Calculated properties

Br6 Lu1 Rb3 (space group R-3, #148) / PET-OMat-S+D3(BJ) (machine-learned potential) / bulk elastic modulus: 13 GPa
Al1 Au5 Li1 (space group P4/mmm, #123) / PET-OMat-S (machine-learned potential) / bulk elastic modulus: 100 GPa
Cl1 Cs1 H1 Rb1 (space group R3m, #160) / LC-ωPBE / bulk elastic modulus: 11 GPa
B4AsP3 (space group Cm) / PBEsol / bulk elastic modulus: 162 GPa
Al1 Ga2 Pd2 Y1 (space group P-3m1, #164) / PET-OMat-S (machine-learned potential) / bulk elastic modulus: 93 GPa
CaAuAgGe2 (space group I-4m2) / PBEsol / bulk elastic modulus: 82 GPa
Bi1 K1 La1 Rb1 Se4 (space group P2/m, #10) / PBEsol / bulk elastic modulus: 35 GPa
At3 K1 Na2 (space group P-3m1, #164) / PET-MAD-S 1.6 (machine-learned potential) / bulk elastic modulus: 11 GPa
Sc2ZrZnN (space group P4/mmm) / PET-OMat-S (machine-learned potential) / bulk elastic modulus: 115 GPa
Al1 Ni7 (space group I4/mmm, #139) / PET-OMat-S (machine-learned potential) / bulk elastic modulus: 197 GPa
Al7In (space group Fm-3m) / PBEsol / bulk elastic modulus: 73 GPa
KMg4Sb3 (space group R-3m) / PBEsol / bulk elastic modulus: 29 GPa